DFT results

Pt on Ru's site in amorphous Ru50Ti50 (mean over sites) was studied in r2SCAN meta-GGA (remark: not checked against measurements; a learned potential made the glass; sites were chosen for an easy hop of the host's atom), where its E_b(solute–V_Ru), neighbouring pair, positive for attraction equals 0.18 eV and its migration energy for exchange with a neighbouring Ru vacancy equals 0.59 eV. Within RPBE on r2SCAN geometries, substitutional Zn on the Ru site in amorphous Ru50Zr50 (mean over sites) (remark: not checked against measurements; a learned potential made the glass; some hops differ from the host atom's; sites were chosen for an easy hop of the host's atom) is found to have an E_b(solute–V_Ru), neighbouring pair, positive for attraction of -0.12 eV. Within r2SCAN meta-GGA, substitutional Ag on the Ru site in amorphous Ru50Ti50 (mean over sites) (remark: not checked against measurements; a learned potential made the glass; sites were chosen for an easy hop of the host's atom) is found to have an E_b(solute–V_Ru), neighbouring pair, positive for attraction of 0.05 eV. Within PBEsol on r2SCAN geometries, substitutional Ta on the Ru site in amorphous Ru46W28N26 (mean over sites) (remark: not checked against measurements; a learned potential made the glass; only 1 site gave a value; sites were chosen for an easy hop of the host's atom) is found to have an E_b(solute–V_Ru), neighbouring pair, positive for attraction of 0.31 eV and a vacancy-mechanism activation energy referenced to Ru self-diffusion, ΔE_m − E_b with E_b positive for attraction of -1.13 eV. Within RPBE on r2SCAN geometries, substitutional Ti on the Ru site in amorphous Ru50Ti50 (mean over sites) (remark: not checked against measurements; a learned potential made the glass; only 2 sites gave a value; sites were chosen for an easy hop of the host's atom) is found to have an E_b(solute–V_Ru), neighbouring pair, positive for attraction of -0.42 eV and a migration energy for exchange with a neighbouring Ru vacancy of 0.48 eV.